crystal, case, theory, minimum Cl-Cu distance between adsorbate Cl and surface Cu [Å], largest Δr(Si–Cl) upon adsorption [Å]
SiMe3Cl adsorbed on bare Cu(111), "coverage 1.14 per nm², intact", r2SCAN+rVV10, 2.64, 0.039